Crystal  Symmetry  Functional  Refractive index  Birefringence
Ca$_{2}$V$_{3}$O$_{8}$  No. 12  HSE06, of the electrons alone, at long wavelengths  2.073  0.384